[r2SCAN+rVV10] clean (0001) facet of Ru, reaction HfCp(NMe2)3 → Hf(C5H5)(NMe2)2* + NMe2* (HfCp(NMe2)3 = (cyclopentadienyl)tris(dimethylamido)hafnium) at a full inhibitor layer of 1,3-dimethylimidazol-2-ylidene (bound by IMe → C5H7N2* + ½ H2; 3.8 per nm²), less one molecule per cell,, simulation cell cross-section 1.57 nm² (remark: not checked against measurements; a product has no bond to the surface, and might desorb): adsorbed-product state energy with respect to the isolated reactants = 0.69 eV
[ωB97M-V//ωB97X-D3(BJ)] gaseous PdF3, name: palladium trifluoride (remark: not checked against measurements): vertical electron affinity (VEA) = 4.35 eV, EA_ad = 4.78 eV, VDE of the anion = 5.10 eV
[transition-state theory on r2SCAN+rVV10] Mo(110) with a (2×1) overlayer of 0.5 ML O in threefold hollow sites, reaction Hf(NMe2)4 → Hf(NMe2)3* + NMe2* (Hf(NMe2)4 = tetrakis(dimethylamido)hafnium), 1.12 nm² supercell, gas pressure 10 Pa (remark: this method missed its lab check on sticking probabilities; from a constrained structure, not a true saddle; the adsorbed molecule has a nearly broken bond; with estimated vibrations): log10 of the prefactor of the reaction from the adsorbed state in s⁻¹ at 250 °C = 12.6, log10 of the rate constant from the adsorbed state in s⁻¹ at 250 °C = -22.6
[B2GP-PLYP-D3(BJ)//ωB97X-D3(BJ)] the gas-phase ion-pair formation e⁻ + TiCl3(OtBu) → TiCl3⁻ + OtBu⁺ (rearranged) + e⁻ (remark: not checked against measurements): thermodynamic energy threshold E_thr at 0 K = 8.36 eV
[r2SCAN with HSE06 band edges] monoclinic zirconium dioxide (P21/c), point defect Co(i), chemical potentials referenced to the elemental phases (remark: a lower state may be missing; not checked against measurements): energy of defect formation with the Fermi level at the gap centre = 1.41 eV, most stable charge state with the Fermi level at midgap = 2 e
[HSE06 ΔSCF on r2SCAN+rVV10 geometries] low-cristobalite SiO2 (101) facet terminated by single silanols at 4.9/nm², I atom (in HfI3; bonded to Hf; accepting an H bond from O; one of 3 alike) of the adsorbed product of the step O-H* + HfI4 → O-HfI3* + HI, at a coverage of 0.61/nm² (remark: its lab check passed, but had no case like this; the product may have lower forms): E_B(I 3d5/2) (adsorbate-free surface E_vac = 0, calibrated to one experimental line) = 625.35 eV
[HSE06-D3(BJ)//r2SCAN+rVV10] a-HfO2 (6.7 OH/nm²) after dissociative adsorption of MoCl5 into MoCl4* and Cl*, reaction MoCl4* + H2 → MoHCl3* + HCl, simulation cell cross-section 1.19 nm² (remark: not checked against measurements; one patch of a glass that a learned potential made): barrier height measured from the adsorbed state = 1.18 eV, apparent activation energy relative to the separated reactants = 1.12 eV, adsorbed-product state energy with respect to the isolated reactants = 0.81 eV, energy of the separated products relative to the separated reactants = 1.29 eV, reaction energy from the separated reactants to the separated products, with the surface annealed = 1.04 eV, by-product desorption energy = 0.47 eV
[harmonic transition-state theory on rev-vdW-DF2] CH3CH2CH2CH2* → CH3CH2CH2CH* + H* on Pt(111) (remark: this method missed its lab check on barriers): log10 of the rate constant of the forward reaction in s⁻¹ at 200 °C = 6.4, log10 of the rate constant of the forward reaction in s⁻¹ at 300 °C = 7.6, log10 of the rate constant of the forward reaction in s⁻¹ at 400 °C = 8.4, base-10 logarithm of the per-site reverse rate constant in s⁻¹ at 300 °C and unit coverages = 6.6
[HSE06 on r2SCAN+rVV10 geometries] bilayer of WSSe (Se-W-S from the bottom) on MoSSe (S-Mo-Se from the bottom) in AbA BaB stacking, atomic planes listed from the bottom, A/B/C for anions, layers strained to share one in-plane unit cell (remark: not checked against measurements): calculated bandgap = 1.76 eV
[HSE06 (relaxed in HSE06)] O_i in a-In-Zn-O (In:Zn = 1:5), at a site where it rests at charge 0 as a peroxide ion, with O bonded to Zn at 1.96 Å, Zn at 2.01 Å, Zn at 2.17 Å, and O bonded to Zn at 2.05 Å, In at 2.20 Å, Fermi level at the conduction band minimum, against ½O2 (remark: a learned potential made the glass; not checked against measurements, and a related check on crystals missed; one site in one model; a lower form of another sort isn't counted): defect formation energy, q = -1 = 0.94 eV
[rev-vdW-DF2 with spin-orbit coupling] 2 QL α-In2Se3 film (AbBcA BaCcB from bottom to top, four-coordinate sides on the outside), with +4% biaxial strain applied, stacking notation starts at the bottom, capitals mark anions (remark: not checked against measurements; rough, as the gap is nearly or fully closed): site-averaged interlayer electrostatic potential difference φ_upper − φ_lower = 33.2 mV
[optB88-vdW on rev-vdW-DF2 geometries] bare wurtzite ZnO(10-10), ordered monolayer of the phosphonic acid C4H11O3P (R-PO(OH)2 → RPO3H* + H*, R = butyl, H* on a surface anion), surface density 2.98 molecules per nm², 1 in each cell (remark: this kind of calculation missed its lab check; such changes were mostly too negative): Φ_coated − Φ_uncoated (step in E_vac at zero band bending) = -0.51 eV